{"compound": "amorphous SiO2 with 4.1 OH groups/nm²", "system": "Cl atom (in ClP; bonded to P) of the adsorbed product of the step O-H* + O-PCl2* → (O)2PCl* + HCl (earlier: PCl3 binds at O-H and loses Cl as HCl), coverage 0.69 × 10¹⁴ cm⁻²", "method": "HSE06 ΔSCF on r2SCAN+rVV10 geometries", "remark": "its lab check passed, but had no case like this; one small patch, and a learned potential made the glass; the surface is metastable, as it has a lower form; the product may have lower forms", "Cl 2p3/2 binding energy (referenced to the vacuum level of the adsorbate-free surface, calibrated to one measured line) [eV]": 205.38}
{"compound": "H_fcc/Ru(0001) at θ_H = 1", "system": "Cl atom (bonded to P; one of 3 alike) of intact adsorbed PCl3, coverage 0.99 × 10¹⁴ cm⁻²", "method": "PBEsol ΔSCF on r2SCAN+rVV10 geometries", "remark": "its lab check passed, but had no case like this", "BE(Cl 2p3/2) relative to the Fermi edge with single-line experimental calibration [eV]": 199.32}
{"compound": "monoclinic ZrO2(010) between TiN(001) electrodes with 5.5 more O per nm²", "system": "added Cl atom (bonded to 5 Ti at 2.45 to 2.50 Å; in the electrode's outer plane) at Cl on N's site (in the electrode's outer plane) in a stack", "method": "PBEsol ΔSCF on r2SCAN geometries", "remark": "atoms' shifts narrowly missed their lab check; one small model of the interface; the oxide's binding energies are probably too high", "Cl 2p3/2 CEBE (zero at E_F, scale calibrated to one measured line) [eV]": 200.21}
{"compound": "clean cubic TaN(100) in a distorted geometry", "system": "Cl atom (bonded to Si) of intact adsorbed Si2Cl6, coverage 0.65 × 10¹⁴ cm⁻²", "method": "PBEsol ΔSCF on r2SCAN+rVV10 geometries", "remark": "its lab check passed, but had no case like this; the thin slab distorts; the surface is metastable, as it has a lower form; partly dissociated, with a bond stretched by over 18%; the slab is probably too thin, so it may be 0.4 eV off; a charge-transfer final state, so the main line may lie higher", "BE(Cl 2p3/2) relative to the Fermi edge with single-line experimental calibration [eV]": 199.74}
{"compound": "bare W(110) slab", "system": "Cl atom (bonded to 3 W of the surface) of reacted SiCl2 (split into ClSi (on W) and Cl (on W)), coverage 0.88 × 10¹⁴ cm⁻²", "method": "PBEsol ΔSCF on r2SCAN+rVV10 geometries", "remark": "its lab check passed, but had no case like this; other products may be lower", "BE(Cl 2p3/2) relative to the Fermi edge with single-line experimental calibration [eV]": 199.66}
{"compound": "bare Rh(111) slab", "system": "Cl atom (bonded to 3 Rh of the surface; one of 2 alike) of the adsorbed product of the step WCl4* → WCl3* + Cl* (earlier: WCl5 dissociates at its bond to Cl), coverage 1.01 × 10¹⁴ cm⁻²", "method": "RPBE ΔSCF on r2SCAN+rVV10 geometries", "remark": "its lab check passed, but had no case like this; the product may have lower forms", "BE(Cl 2p3/2) relative to the Fermi edge with single-line experimental calibration [eV]": 198.61}
{"compound": "bare Al(111)", "system": "Cl atom (in Cl4Ta; bonded to Ta; one of 2 alike) of the adsorbed product of the step TaCl5 → TaCl4* + Cl*, coverage 0.91 per nm²", "method": "r2SCAN ΔSCF on r2SCAN+rVV10 geometries", "remark": "its lab check passed, but had no case like this; the product may have lower forms", "BE(Cl 2p3/2) relative to the Fermi edge with single-line experimental calibration [eV]": 198.43}
{"compound": "bare diamond(100), with symmetric dimers (2×1)", "system": "Cl atom (bonded to Hf; Cl-Hf 2.31 Å; one of 2 alike) of intact adsorbed HfCl4, coverage 0.99 per nm²", "method": "r2SCAN ΔSCF on r2SCAN+rVV10 geometries", "remark": "its lab check passed, but had no case like this; a lower magnetic state wasn't used", "Cl 2p3/2 binding energy (referenced to the vacuum level of the adsorbate-free surface, calibrated to one measured line) [eV]": 204.69}
{"compound": "(10-10) surface of AlN with one NH2 group bound to each outermost aluminum atom and one hydrogen atom to each outermost nitrogen atom", "system": "Cl atom (bonded to Al; accepting 3 H bonds from N; one of 2 alike) of intact adsorbed AlCl3, coverage 1.08 × 10¹⁴ cm⁻²", "method": "PBEsol ΔSCF on r2SCAN+rVV10 geometries", "remark": "its lab check passed, but had no case like this", "Cl 2p3/2 binding energy (referenced to the vacuum level of the adsorbate-free surface, calibrated to one measured line) [eV]": 202.22}
{"compound": "Si(100)-(2×1), with one Cl on each dimer atom", "system": "surface Cl atom (with no bond; accepting an H bond from O; 1.0 Å below the adsorbate-free surface's top heavy atom) beside reacted BuPO3H2 (bonded to the surface, from which Cl came loose), coverage 0.42 per nm²", "method": "HSE06 ΔSCF on r2SCAN+rVV10 geometries", "remark": "its lab check passed, but had no case like this; other products may be lower", "Cl 2p3/2 binding energy (referenced to the vacuum level of the adsorbate-free surface, calibrated to one measured line) [eV]": 202.96}
{"compound": "clean wurtzite ZnO(10-10)", "system": "Cl atom (bonded to 2 Zn of the surface) of the adsorbed product of the step SiCl3* → SiCl2* + Cl* (earlier: Si2Cl6 dissociates at its bond to SiCl3; SiCl3 = trichlorosilyl), coverage 0.75 × 10¹⁴ cm⁻²", "method": "HSE06 ΔSCF on r2SCAN+rVV10 geometries", "remark": "its lab check passed, but had no case like this; the product may have lower forms", "Cl 2p3/2 binding energy (referenced to the vacuum level of the adsorbate-free surface, calibrated to one measured line) [eV]": 203.35}
{"compound": "hydroxylated m-ZrO2(-111) at a bridging OH coverage of 4.5 nm⁻²", "system": "Cl atom (bonded to Al, and to Zr of the surface; accepting an H bond from O) of intact adsorbed AlCl3, coverage 0.75 × 10¹⁴ cm⁻²", "method": "HSE06 ΔSCF on r2SCAN+rVV10 geometries", "remark": "its lab check passed, but had no case like this; a bond of the surface opens", "Cl 2p3/2 binding energy (referenced to the vacuum level of the adsorbate-free surface, calibrated to one measured line) [eV]": 203.87}
{"compound": "Ge(100)-(2×1) with every dimer capped by one OH and one H, the OH groups aligned on one side of the row", "system": "Cl atom (bonded to Hf; one of 4 alike) of intact adsorbed HfCl4, coverage 0.78 × 10¹⁴ cm⁻²", "method": "PBEsol ΔSCF on r2SCAN+rVV10 geometries", "remark": "its lab check passed, but had no case like this; at best metastable, as a reacted form is lower", "Cl 2p3/2 binding energy (referenced to the vacuum level of the adsorbate-free surface, calibrated to one measured line) [eV]": 203.05}
{"compound": "clean β-Ga2O3(010) surface", "system": "Cl atom (bonded to Hf, and to Ga of the surface) of intact adsorbed HfCl4, coverage 0.73 × 10¹⁴ cm⁻²", "method": "r2SCAN ΔSCF on r2SCAN+rVV10 geometries", "remark": "its lab check passed, but had no case like this; the surface is metastable, as it has a lower form; at best metastable, as a reacted form is lower; a bond of the surface opens", "Cl 2p3/2 binding energy (referenced to the vacuum level of the adsorbate-free surface, calibrated to one measured line) [eV]": 205.29}
{"compound": "clean a-Al2O3 slab", "system": "Cl atom (bonded to Al) of intact adsorbed AlCl3, coverage 0.90 × 10¹⁴ cm⁻²", "method": "HSE06 ΔSCF on r2SCAN+rVV10 geometries", "remark": "its lab check passed, but had no case like this; one small patch, and a learned potential made the glass; partly dissociated, with a bond stretched by over 18%; a bond of the surface opens", "Cl 2p3/2 binding energy (referenced to the vacuum level of the adsorbate-free surface, calibrated to one measured line) [eV]": 204.93}
{"compound": "bare Co(0001) slab", "system": "Cl atom (bonded to 3 Co of the surface) of the adsorbed product of the step WCl5 → WCl4* + Cl*, coverage 1.19 × 10¹⁴ cm⁻²", "method": "PBEsol ΔSCF on r2SCAN+rVV10 geometries", "remark": "its lab check passed, but had no case like this; the program warned about the relaxation's electronic state; the product may have lower forms", "BE(Cl 2p3/2) relative to the Fermi edge with single-line experimental calibration [eV]": 198.66}